DFT results

Task: estimate the r2SCAN + T-matrix and Boltzmann transport result for Sb on As's site in zinc-blende GaAs (space group F-43m) (neutral, 1e20 defects/cm³) (remark: this method missed its lab check).
Answer: mean inverse phonon lifetime at 0.5 THz from the defect mass difference alone 0.0051 ns⁻¹, mean inverse phonon lifetime at 1 THz from the defect mass difference alone 0.10 ns⁻¹, mean inverse phonon lifetime at 1.5 THz from the defect mass difference alone 0.95 ns⁻¹, mean inverse phonon lifetime at 2 THz from the defect mass difference alone 7.8 ns⁻¹, mean inverse phonon lifetime at 3 THz from the defect mass difference alone 5.3 ns⁻¹ and mean inverse phonon lifetime at 4 THz from the defect mass difference alone 2.8 ns⁻¹

Q: What does PBEsol (partly with r2SCAN force constants) + T-matrix and Boltzmann transport give for Sb_Zn in rhombohedral GaInZnO4 (space group R3m, No. 160) (ordered host, 1×10²⁰ defects per cm³ in charge state +3, excluding free-carrier scattering) (remark: the same calculation in r2SCAN missed its lab check on dopants that give free carriers; the real, disordered material conducts heat much less well)?
A: The mean inverse phonon lifetime at 0.5 THz from the defect mass difference alone is 0.0043 ns⁻¹, the mean inverse phonon lifetime at 1 THz from the defect mass difference alone is 0.082 ns⁻¹, the mean inverse phonon lifetime at 1.5 THz from the defect mass difference alone is 0.57 ns⁻¹, the mean inverse phonon lifetime at 2 THz from the defect mass difference alone is 4.3 ns⁻¹, the mean inverse phonon lifetime at 3 THz from the defect mass difference alone is 39 ns⁻¹ and the mean inverse phonon lifetime at 4 THz from the defect mass difference alone is 30 ns⁻¹.

Q: What does PBEsol (partly with r2SCAN force constants) + T-matrix and Boltzmann transport give for C on Sn's site in rutile SnO2 (space group P42/mnm) (neutral, C relaxed off the site, like an interstitial beside a vacancy, 1e20 defects/cm³) (remark: the same calculation in r2SCAN missed its lab check)?
A: The mean inverse phonon lifetime at 1.5 THz from the defect mass difference alone is 0.66 ns⁻¹, the mean inverse phonon lifetime at 2 THz from the defect mass difference alone is 2.1 ns⁻¹, the mean inverse phonon lifetime at 3 THz from the defect mass difference alone is 12 ns⁻¹, the mean inverse phonon lifetime at 4 THz from the defect mass difference alone is 37 ns⁻¹, the mean inverse phonon lifetime at 6 THz from the defect mass difference alone is 52 ns⁻¹ and the mean inverse phonon lifetime at 8 THz from the defect mass difference alone is 60 ns⁻¹.

Task: estimate the r2SCAN + T-matrix and Boltzmann transport result for H_P in InP (zero net charge, vacancy-interstitial-type complex with hydrogen off-center, concentration 1x10^20 cm^-3) (remark: this method missed its lab check).
Answer: mean inverse phonon lifetime at 0.5 THz from the defect mass difference alone 0.0034 ns⁻¹, mean inverse phonon lifetime at 1 THz from the defect mass difference alone 0.064 ns⁻¹, mean inverse phonon lifetime at 1.5 THz from the defect mass difference alone 0.49 ns⁻¹, mean inverse phonon lifetime at 2 THz from the defect mass difference alone 2.6 ns⁻¹ and mean inverse phonon lifetime at 3 THz from the defect mass difference alone 2.6 ns⁻¹